First-principles data

MnInAlS4 (I-4) by HSE06, on the structure from r2SCAN, of the electrons alone, at long wavelengths → Δn 0.021, optical refractive index 2.208
Ga1 O6 Y3 (Cmc2$_1$) by HSE06, of the electrons alone, at long wavelengths → Δn 0.036, optical refractive index 1.911